Calculated properties

Fe6 Ge6 V1 in P6/mmm by DFT (PBE) -> lattice constant a 5.012 Å, lattice constant c 8.013 Å
ordered Ti₀.₈Zr₀.₂Se₂ in P3̄m1 by PBE+D3(BJ) -> electronic density of states near the Fermi level (within about 0.4 eV) 0.314 states/eV per atom
As3 Ga2 In4 Sb3 in Amm2, at 1.5 GPa by DFT (PBEsol) -> mean atomic volume 23.2 A^3/atom
Al1 Ga1 In1 N3 in Cc by DFT-LDA -> theoretical E_g (direct) 1.761 eV
TiO2-II in Pbcn, -0.5% uniaxial strain along [001] by DFT (r2SCAN) -> E(ε) − E(0) 0.217 meV per atom, longitudinal stress in uniaxial tension (+) or compression (−) -1.400 GPa
SiSSe in P3m1 by PET-OMat-S+D3(BJ) (machine-learned potential) -> Voigt–Reuss–Hill shear modulus 25.53 GPa, aggregate Young's modulus Y (VRH) 65.56 GPa, C11 158.9 GPa, C12 42.25 GPa, C13 24.33 GPa, C33 45.19 GPa
KNaMgF4 in I4mm, -2.4% biaxial strain in the (001) plane by DFT (PBEsol) (remark: doubtful) -> hole eff. mass (directional harmonic avg.) 3.794 m_e
C6 Ge1 Si5 in P3m1, on the lattice of SnSi5C6 by PET-OMAD-S+D3(BJ) (machine-learned potential) -> C44 140.3 GPa
Ge1 Mn1 O2 in C2/m by rev-vdW-DF2 -> electronic density of states near the Fermi level (within about 0.2 eV) 0.234 states/eV per atom, spin polarisation in the vicinity of the Fermi level -16.62 %, maximum site-projected spin moment 4.131 μ_B
ordered W₀.₇₅Mo₀.₂₅Si₂ in P2/m by LAK (remark: doubtful: it includes the strain energy of another functional's geometry) -> enthalpy of formation -0.26 eV per atom
ordered In₀.₅Al₀.₅P₀.₅Sb₀.₅ in P3m1 by PBE+D3 -> electronic density of states near the Fermi level (within about 0.2 eV) 0.086 states/eV per atom
HfTaNbC3 in P3m1 by rev-vdW-DF2 -> electronic density of states near the Fermi level (within about 0.2 eV) 0.266 states/eV per atom
Li2 Ni3 O8 Sb1 in R3̄m, +4.5% biaxial strain in the (0001) plane, other dimensions held by DFT (PBEsol) -> magnetization M 0.21 μ_B/atom
ZrWGe4 in P2, +1.5% biaxial strain in the (001) plane by r²SCAN+SOC -> electronic density of states near the Fermi level (within about 0.4 eV) 0.345 states/eV per atom
Pb7 S6 Se1 in C2/m, +2% uniaxial strain along [001] by DFT (r2SCAN) -> theoretical E_g (direct) 0.690 eV
MgCd2S3 in P63mc, -2% biaxial strain in the (10-10) plane by PET-MAD-S 1.6 (machine-learned potential) -> E(ε) − E(0) 4.511 meV per atom, avg. in-plane stress (+ = tension) -1.488 GPa
Hg2Zn2SeSTe2 in P3m1 by Stillinger-Weber (force field) -> mean atomic volume 27.4 A^3/atom
Bi1 O6 Pb2 Ta1 in R3̄ by SevenNet-0 (machine-learned potential) -> Voigt–Reuss–Hill shear modulus 37.59 GPa, aggregate Young's modulus Y (VRH) 101.3 GPa, C11 171.2 GPa, C12 108.9 GPa, C13 76.43 GPa, C33 146.2 GPa
Ge1 Si2 in P3̄m1, +3.6% biaxial strain in the (0001) plane by DFT (PBE) -> E(ε) − E(0) 30.81 meV per atom, avg. in-plane stress (+ = tension) 5.984 GPa
ordered PbSe₀.₅Te₀.₅ in R3̄m by PET-OMat-S (machine-learned potential) -> incompressibility 45 GPa
In2GeSiO7 in Cm, +4.5% shear strain between [100] and [010] by DFT (PBEsol) -> E(ε) − E(0) 3.929 meV per atom, shear stress σ_s 2.243 GPa
Ga2 Ge1 Mg1 N4 in Pmm2, -1% biaxial strain in the (001) plane by DFT (PBEsol) (remark: without LO-TO splitting) -> highest phonon wavenumber at q = 0 (without LO–TO splitting) 761 1/cm
C1 Hf5 P4 in R3̄m by DFT (PBE) -> theoretical electronic band gap 0.00 eV
cubic LaAlO3 in Pm-3m, +1.6% uniaxial strain along [111], other dimensions held by PW91 -> E(ε) − E(0) 3.259 meV per atom, longitudinal stress in uniaxial tension (+) or compression (−) 6.081 GPa